Calculated properties

film of Ge(111) (Fd-3m) on Y2SiO5(10-1) (C2/c) / r2SCAN+rVV10 with HSE06 band edges / hole barrier from Ge into Y2SiO5 3.47 eV / electron barrier from Y2SiO5 into Ge -2.42 eV
Er2MgGa2(211) surface (space group P4/mbm) / r²SCAN / surface energy σ 1.28 J m⁻²
P-62m Pd2Si(10-10) on F-43m BeSe(110) / r2SCAN+rVV10 (remark: this method failed a lab check: work of separation) / ideal work of separation (W_sep) 0.793 J m⁻²
Ca2GeO4(010) (Pnma)/CuGaS2(101) (I-42d) interface / r2SCAN+rVV10 / ideal work of separation (W_sep) 1.37 J m⁻² / shortest film–substrate distance 1.85 angstrom / dipole potential step across the interface -2.45 eV